Calculated properties

crystal & space group & system & theory & remark & result & experimental value \\
\hline
Cu2TlAlSe4 & I-4 & Sn substituting for Al, 1 in 4 & LDA & - & calculated energy of the lowest unoccupied state relative to the highest occupied state 0.000 eV & - \\
GdCoC & P4$_{2}$/mmc & nitrogen incorporated on the carbon sublattice, 1 out of 8 & HSE06 & - & near-Fermi-level density of states (DOS, window half-width ≈ 0.4 eV) 0.208 states/eV per atom; spin polarisation of the electronic states near the Fermi level -1.92 %; M$_{tot}$ per cell 69.33 μB; maximum local spin moment 6.961 μB & - \\
Fe5GaAl4 & P4/mmm & - & HSE06 & doubtful: the run may have ended in a false, metastable or unconverged electronic or spin state & magnetization M 0.75 μB per atom & - \\
HCrO$_{2}$ & Pc & - & BEEF-vdW & - & calculated widest band gap in the vicinity of the Fermi level 1.659 eV; calculated energy of the lowest unoccupied state relative to the highest occupied state 1.659 eV & HCrO2 (phase not stated): optical gap = 3.0 eV (n-type inner layer of passive film on Cr, pH 8.5 buffer, photocurrent spectroscopy) \\
CaPt$_{2}$Ga$_{2}$ & P4/nmm & - & r²SCAN & - & heat of formation -0.95 eV per atom & - \\
Cd3SSeTe & Cc & - & Stillinger-Weber (force field) & - & bulk modulus 51 GPa & - \\
Be$_{2}$La$_{2}$O$_{5}$ & C2/c & selenium incorporated on the oxygen sublattice (site 3 of 4), 1 out of 20 & HSE06 & - & calculated widest band gap in the vicinity of the Fermi level 4.770 eV; calculated energy of the lowest unoccupied state relative to the highest occupied state 4.770 eV & - \\
InGa$_{2}$TeSe$_{2}$ & P3m1 & bismuth incorporated on the tellurium sublattice (site 2 of 2), 1 out of 8 & PBEsol+D3(BJ) & doubtful: the moment doesn't fit the electron count, so bands are partly filled on this k-mesh & M$_{tot}$ per cell 0.554 μB; maximum local spin moment 0.104 μB & - \\
LiNi2P2 & I4/mmm & Mg substituting for Li, 1 in 5 & WC & doubtful: it includes the strain energy of another functional's geometry & ΔE$_{sub}$ 0.08 eV & - \\
Sr$_{2}$Pt$_{6}$BP & R-3m & neutral missing strontium atom, 30-atom cell, μ$_{i}$ = μ$_{i}$(pure element) & r²SCAN & - & energy of formation 4.03 eV & - \\
BaCu$_{2}$Al$_{3}$ & P6/mmm & neutral missing copper atom, 36-atom cell, μ$_{i}$ = μ$_{i}$(pure element) & r2SCAN+rVV10 & - & energy of formation 0.84 eV & - \\
Ru$_{3}$Co$_{2}$Rh$_{3}$ & Pmm2 & - & PBEsol & - & magnetization M 0.25 μB per atom & - \\
HfZr$_{4}$TiN$_{6}$ & P4mm & - & HSE06 & - & near-Fermi-level density of states (DOS, window half-width ≈ 0.4 eV) 0.300 states/eV per atom & - \\
RuCo$_{2}$Ni & P-6m2 & - & HSE06 & - & maximum local spin moment 2.140 μB & - \\
Rh$_{7}$Pt$_{2}$(10-10) surface & P-31m & 8.1 Å thin film & PBEsol & - & workfunction 4.95 eV & - \\
CaPd$_{2}$Sn & Pmmn & - & PET-MAD-S 1.6 (machine-learned potential) & - & atomic volume 21.5 Å³ per atom & - \\
CrFeIr$_{6}$ & Pmma & - & BEEF-vdW & not the ground state & calculated band gap 0.00 eV & - \\
γ-TiAl & P4/mmm & Fe substituting for Al, 12.5% Fe & r²SCAN & doubtful: the cells may be in different spin or electronic states, so their differences needn't come from the stated change & lattice parameter along the a axis 2.814 Å; lattice parameter c 4.036 Å; mean dopant-site bond length (CN = 12) 2.794 Å; ΔV/V (per-atom volumes) -0.497 % & - \\
Ca2CdO3 & P-3m1 & - & r²SCAN & - & calculated band gap 2.94 eV & - \\
CrPd$_{2}$Au & P4/mmm & - & PBEsol+DMFT & - & largest long-lived d-shell local moment in the paramagnetic state 4.303 μB; largest instantaneous d-shell moment m$_{inst}$ 4.396 μB & - \\
LiSr3Ru2O9 & P-3 & neutral Ru vacancy, 45-atom cell & PBEsol & - & near-Fermi-level density of states (DOS, window half-width ≈ 0.4 eV) 0.526 states/eV per atom & - \\
Ca$_{2}$PF(010) surface & Pmmn & 6.4 Å thin film & r²SCAN & - & calculated band gap 0.00 eV & - \\
K$_{2}$NaGaH$_{6}$ & Fm-3m & - & PBEsol & - & heat of formation -0.17 eV per atom & - \\
SnZrBr6 & R-3 & (11-20) surface, 13.6 Å film & HISS & doubtful: it includes the strain energy of another functional's geometry & surface formation energy 0.06 J m⁻² & - \\